DFT results

Crystal	Space group	Case	Method	Result
RbIn2	Pm-3m	-	DFT (r2SCAN)	volume 43 Å³ per atom
InPd14CoTh4	#12	-	DFT (PBEsol)	formation energy -0.8 eV per atom
Cd2Os2O7	Fd-3m	-	hybrid DFT (HSE06)	formation energy -1.1 eV per atom
RuAu2O6	#134	-	DFT (r2SCAN)	formation energy -0.4 eV per atom
Be6MgC2N2	#166	-	hybrid DFT (HSE06)	calculated least direct gap 5.05 eV
Pt3Fe13	#38	-	r2SCAN+DMFT at 600 K with a fixed double counting, paramagnetic	paramagnet's gap by DMFT 0.0 eV; largest instantaneous local moment along one axis by DMFT 2.60 μB; paramagnet's largest lasting local moment along one axis by DMFT 2.26 μB
In2Pt5Ba	#139	-	DFT (r2SCAN)	magnetic moment 0.0 μB per atom
Pd3RuP5	#7	-	r2SCAN+rVV10	density 6.79 g/cm³; energy above competing phases 98 meV/atom; cohesive energy 4.67 eV/atom; states at Fermi level 0.21 per eV per atom
AlSi3N5	#4	-	DFT (r2SCAN)	density 3.15 g/cm³; cohesive energy 5.89 eV/atom
Rh2NbAl	P4/mmm	(101) surface	DFT (r2SCAN)	work function 4.3 eV
Ta2ZrGe3	#187	-	DFT (r2SCAN)	volume 19 Å³ per atom
Lu3O4	#2	-	DFT (r2SCAN)	formation energy -3.6 eV per atom
Li6SbN	#67	-	hybrid DFT (HSE06)	calculated band gap 0.5 eV
Sn3Se5	#62	-	r2SCAN+rVV10	volume 29 Å³ per atom
BiCu	#148	-	DFT (LDA)	magnetic moment 0.0 μB per atom
Ti2V5Al	P4/mmm	-	DFT (r2SCAN)	density 5.13 g/cm³; energy above competing phases 23 meV/atom; cohesive energy 4.70 eV/atom; states at Fermi level 0.25 per eV per atom
VSc3O6	#148	-	hybrid DFT (HSE06)	formation energy -3.5 eV per atom
Re6Mo18Ti3Se32	#1	-	DFT (r2SCAN)	volume 21 Å³ per atom
WTaAlO7	#2	-	r2SCAN+rVV10	density 7.90 g/cm³; energy above competing phases 36 meV/atom; cohesive energy 6.90 eV/atom
CuOsO3	I4122	no spin	r2SCAN+U	calculated band gap 0.0 eV
GeV2O6	#136	-	r2SCAN+U	bulk modulus 262 GPa
RuWO4N	P-421m	-	r2SCAN+rVV10	magnetic moment 0.0 μB per atom
AlFe7	#200	-	DFT (r2SCAN)	calculated band gap 0.0 eV
IrRuTeO6	#4	-	r2SCAN+rVV10	formation energy -1.1 eV per atom